bare Rh(111) slab, surface Rh atom (bonded to H and 9 Rh, and to C of the adsorbate; 0.1 Å above the adsorbate-free surface's top heavy atom) beside the adsorbed product of the step OMe* → O* + CH3* (earlier: OMe is adsorbed alone), coverage 1.01 × 10¹⁴ cm⁻² / PBEsol ΔSCF on r²SCAN+rVV10 geometries (remark: the product may have lower forms) / Rh 3d5/2 BE (vs. E_F, one-point calibration to experiment) 306.92 eV / Rh 3d5/2 CLS relative to the substrate component -0.30 eV